Computed values

Th2CmO6 (P-3m1, #164) was studied in DFT (r2SCAN), where its ω_p equals 1.21 eV, its Fermi-surface rms average of v_F equals 2.04 ×10⁵ m/s, its ρ·λ equals 73.3 ×10⁻¹⁶ Ω m², its minimum plasma energy ħω_p equals 0.15 eV, its largest intraband plasma frequency equals 1.48 eV and its electrical resistivity times electron mean free path (ρ·λ) for transport along the best axis equals 49.2 ×10⁻¹⁶ Ω m². Within hybrid DFT (HSE06), NpHo6O12 (R-3, #148) (remark: 4f levels left out) is found to have a calculated smallest valence-to-conduction band separation at the same k-point of 3.84 eV. ReNaO2F4 (P-421m, #113) was studied in r²SCAN + spin-orbit coupling, where its SOC-corrected r2SCAN band gap equals 3.68 eV. RhPt5Sn2 (Pbam) was studied in DFT (r2SCAN), where its nearest-neighbour Rh–Sn distance equals 2.78 Å, its nearest-neighbour Pt–Sn distance equals 2.80 Å and its distance between nearest platinum atoms equals 2.82 Å.